DFT results

aqueous [Sb(OH)6]⁻ + C3H4O4 ⇌ [Sb(C3H2O4)(OH)4]⁻ + 2 H2O, ligand, in any protonation state: malonate by r2SCAN-D4/SMD//B3LYP-D4 with 12 explicit outer waters (remark: not checked against measurements, and ωB97M-V/SMD's mean absolute error on binding constants is 2.5 log units) -> log K at 25 °C 4.2
reaction of [Hf(C6H4O2)(OH)4]²⁻ with C6H6O2 in water to give [Hf(C6H4O2)2(OH)2]²⁻ plus 2 H2O, ligand, in any protonation state: catecholate by ωB97M-V/SMD//B3LYP-D4 with no outer waters (remark: not checked against measurements, and ωB97M-V/SMD's mean absolute error on binding constants is 9.3 log units) -> log K at 25 °C 9.4, standard Gibbs free energy of reaction at 25 °C -53.4 kJ/mol
reaction [WO2(C2H4NO2)(OH)2]⁻ + C2H5NO2 ⇌ [WO3(C2H4NO2)(C2H5NO2)]⁻ + H2O in aqueous solution, ligand, in any protonation state: glycinate by PBE0-D3(BJ)/SMD//B3LYP-D4 with 12 explicit outer waters (remark: not checked against measurements, and ωB97M-V/SMD's mean absolute error on binding constants is 2.5 log units) -> log K at 25 °C -0.2
[Hf(OH)4(H2O)2](aq) + C7H6O2(aq) = [Hf(C7H5O2)(OH)3(H2O)2](aq) + H2O, ligand, in any protonation state: benzoate by PBE0-D3(BJ)/SMD//B3LYP-D4 with no outer waters (remark: not checked against measurements, and ωB97M-V/SMD's mean absolute error on binding constants is 9.3 log units) -> log K at 25 °C 3.5
[Sb(C2H4NO2)(OH)2(H2O)](aq) + C2H5NO2(aq) = [Sb(C2H4NO2)2(OH)(H2O)](aq) + H2O, ligand, in any protonation state: glycinate by r2SCAN-D4/SMD//B3LYP-D4 with 12 explicit outer waters (remark: not checked against measurements, and ωB97M-V/SMD's mean absolute error on binding constants is 2.5 log units; a species may have a lower form) -> log K at 25 °C 2.4
[Zr(OH)4(H2O)2](aq) + C3H7NO2(aq) = [Zr(C3H7NO2)(OH)4(H2O)](aq) + H2O, ligand, in any protonation state: β-alaninate by ωB97M-V/SMD//B3LYP-D4 with no outer waters (remark: not checked against measurements, and ωB97M-V/SMD's mean absolute error on binding constants is 9.3 log units) -> log K at 25 °C 3.2, standard Gibbs free energy of reaction at 25 °C -18.0 kJ/mol
the aqueous equilibrium [Hf(C2H3O2)(OH)5]²⁻ + C2H4O2 ⇌ [Hf(C2H3O2)2(OH)4]²⁻ + H2O, ligand, in any protonation state: acetate by PBE0-D3(BJ)/SMD//B3LYP-D4 with 12 explicit outer waters (remark: not checked against measurements, and ωB97M-V/SMD's mean absolute error on binding constants is 2.5 log units) -> log K at 25 °C 4.1
Mo(OH)4(H2O)2 + C6H6O2 = Mo(C6H4O2)(OH)2(H2O)2 + 2 H2O (aqueous), ligand, in any protonation state: catecholate by PBE0-D3(BJ)/SMD//B3LYP-D4 with no outer waters (remark: not checked against measurements, and ωB97M-V/SMD's mean absolute error on binding constants is 9.3 log units) -> log K at 25 °C 8.9
the aqueous equilibrium [Zr(OH)2(H2O)6]²⁺ + C3H6O3 ⇌ [Zr(C3H4O3)(H2O)6]²⁺ + 2 H2O, ligand, in any protonation state: L-lactate by LC-ωPBE-D3(BJ)/SMD//B3LYP-D4 with no outer waters (remark: not checked against measurements, and ωB97M-V/SMD's mean absolute error on binding constants is 9.3 log units) -> log K at 25 °C 7.0
[CrO2(OH)2](aq) + C4H6O6(aq) = [CrO2(C4H5O6)(OH)](aq) + H2O, ligand, in any protonation state: L-tartrate by PBE0-D3(BJ)/SMD//B3LYP-D4 with 12 explicit outer waters (remark: not checked against measurements, and ωB97M-V/SMD's mean absolute error on binding constants is 2.5 log units; a species often fell apart among outer waters) -> log K at 25 °C 1.3
the aqueous equilibrium [WO(OH)3(H2O)2] + H3PO4 ⇌ [WO(H2PO4)(OH)2(H2O)2] + H2O, ligand, in any protonation state: phosphate by ωB97M-V/SMD//B3LYP-D4 with 12 explicit outer waters (remark: not checked against measurements, and ωB97M-V/SMD's mean absolute error on binding constants is 2.5 log units; a structure keeps a stray imaginary mode) -> log K at 25 °C 3.4, standard Gibbs free energy of reaction at 25 °C -19.2 kJ/mol
MoO(OH)3(H2O) + C6H6O2 = MoO(C6H4O2)(OH)(H2O) + 2 H2O (aqueous), ligand, in any protonation state: catecholate by r2SCAN-D4/SMD//B3LYP-D4 with no outer waters (remark: not checked against measurements, and ωB97M-V/SMD's mean absolute error on binding constants is 9.3 log units) -> log K at 25 °C 4.9
[WO4]²⁻(aq) + C2H4O3(aq) ⇌ [WO2(C2H2O3)(OH)2]²⁻(aq), ligand, in any protonation state: glycolate by LC-ωPBE-D3(BJ)/SMD//B3LYP-D4 with no outer waters (remark: not checked against measurements, and ωB97M-V/SMD's mean absolute error on binding constants is 9.3 log units) -> log K at 25 °C 5.3
exchange equilibrium [SiO2(OH)2]^2- + C7H6O3 <=> [SiO(C7H4O3)(OH)2]^2- + H2O in aqueous medium, ligand, in any protonation state: salicylate by PBE0-D3(BJ)/SMD//B3LYP-D4 with no outer waters (remark: not checked against measurements, and ωB97M-V/SMD's mean absolute error on binding constants is 9.3 log units) -> log K at 25 °C 12.6
[WO4]²⁻(aq) + C7H6O3(aq) ⇌ [WO2(C7H4O3)(OH)2]²⁻(aq), ligand, in any protonation state: salicylate by r2SCAN-D4/SMD//B3LYP-D4 with 12 explicit outer waters (remark: not checked against measurements, and ωB97M-V/SMD's mean absolute error on binding constants is 2.5 log units) -> log K at 25 °C 5.0
reaction [WO2(C2H3O2)(OH)2(H2O)]⁻ + C2H4O2 ⇌ [WO2(C2H3O2)2(OH)(H2O)]⁻ + H2O in aqueous solution, ligand, in any protonation state: acetate by ωB97M-V/SMD//B3LYP-D4 with no outer waters (remark: not checked against measurements, and ωB97M-V/SMD's mean absolute error on binding constants is 9.3 log units) -> log K at 25 °C -1.3, standard Gibbs free energy of reaction at 25 °C 7.4 kJ/mol
the aqueous equilibrium [Pt(OH)4(H2O)2] + C2H3N3 ⇌ [Pt(C2H3N3)(OH)4(H2O)] + H2O, ligand, in any protonation state: 1,2,4-triazole by r2SCAN-D4/SMD//B3LYP-D4 with no outer waters (remark: not checked against measurements, and ωB97M-V/SMD's mean absolute error on binding constants is 9.3 log units) -> log K at 25 °C 7.8
reaction [Ge(C6H4O2)(OH)3]⁻ + C6H6O2 ⇌ [Ge(C6H4O2)2(OH)(H2O)]⁻ + H2O in aqueous solution, ligand, in any protonation state: catecholate by PBE0-D3(BJ)/SMD//B3LYP-D4 with no outer waters (remark: not checked against measurements, and ωB97M-V/SMD's mean absolute error on binding constants is 9.3 log units) -> log K at 25 °C 0.7
VO(C2H5NO2)(OH)2(H2O)2+ + C2H5NO2 = VO2(C2H5NO2)2(H2O)+ + 2 H2O (in water), ligand, in any protonation state: glycinate by PBE0-D3(BJ)/SMD//B3LYP-D4 with 12 explicit outer waters (remark: not checked against measurements, and ωB97M-V/SMD's mean absolute error on binding constants is 2.5 log units) -> log K at 25 °C 3.6
[TiO(H2O)5]²⁺ + C2H8O7P2 = [Ti(C2H8O7P2)(OH)2(H2O)2]²⁺ + 2 H2O (aqueous), ligand, in any protonation state: 1-hydroxyethane-1,1-diphosphonate by PBE0-D3(BJ)/SMD//B3LYP-D4 with no outer waters (remark: not checked against measurements, and ωB97M-V/SMD's mean absolute error on binding constants is 9.3 log units) -> log K at 25 °C 3.7